Calculated properties

formula, theory, Hf-F distance in the transition state (breaking bond) [Å], magnitude of the transition state's imaginary frequency (rigid slab) [cm-1], net Bader charge on the adsorbate in the transition state [e], zero-point correction to the forward barrier [eV]
decomposition of chemisorbed or physisorbed Hf(NH₃)F₂ to surface-bound Hf(NH₃)F and F on Hf/N-terminated HfN(100), rev-vdW-DF2, 3.58, 63, -0.57, -0.01